At the DFT-PBE level, NbTi3Si4 [Pmmm] shows an average DOS within approximately ±0.2 eV of the Fermi level of 0.618 states/eV per atom.